Computed values

When the ligand transfer F* + Zn(CH3)2 → CH3* + ZnF(CH3), which hands CH3 to a top Hf atom (originally bonded to 5 F and 1 O) on am-HfO2 with 6.7 F per nm² of surface (1.19 nm² cell) is calculated with r²SCAN+rVV10 (remark: one patch of a glass that a learned potential made; the surface is metastable, as it has a lower form), the length of the new C-Hf bond in the product is 2.19 Å.